First-principles data

[r²SCAN+rVV10] β-Si3N4(0001) with 6.0 NH2/nm² and 6.0 NH/nm², band of the antisymmetric N-H stretch of weakly hydrogen-bonded NH2 bonded to Si (2 modes per cell) at the reacting site after the step N-H* + Mo(NtBu)2(NMe2)2 → N-Mo(NtBu)2(NMe2)* + HNMe2, 1.5 nm² cell (remark: such values missed their lab check in r2SCAN+rVV10; the product may have lower forms): minimum harmonic wavenumber among the band's modes = 3588 1/cm, max. harmonic freq. in the band = 3606 1/cm
[r²SCAN+rVV10] hydroxylated monoclinic HfO2(-111), with 2.3 terminal OH and 2.3 bridging OH per nm², band of the bend of CH bonded to two C and Ru (mixed with the C-C stretch of CH bonded to two C and Ru; the 3rd highest in wavenumber of 4 such; 3 modes per cell) at the reacting site after the step O-H* + Ru(EtCp)(dmpd) → O-Ru(EtCp)* + Hdmpd (dmpd = 2,4-dimethylpentadienyl), 1.3 nm² cell (remark: such values missed their lab check in r2SCAN+rVV10; the product may have lower forms): minimum harmonic wavenumber among the band's modes = 1019 1/cm, max. harmonic freq. in the band = 1068 1/cm
[r²SCAN+rVV10] α-cristobalite SiO2(101) with 4.9 single silanols per nm², band of the antisymmetric C-H stretch of CH3 bonded to N (the lower in wavenumber of 2 such; 3 modes per cell) at the reacting site after the step Zn-O-H* + Hf(NMe2)4 → Zn-O-Hf(NMe2)3* + HNMe2 (earlier: ZnMe2 binds at O-H and loses Me as CH4, then H2O replaces the grafted group's Me with OH, releasing CH4), 1.6 nm² cell (remark: such values missed their lab check in r2SCAN+rVV10; the product may have lower forms): minimum harmonic wavenumber among the band's modes = 2975 1/cm, max. harmonic freq. in the band = 2986 1/cm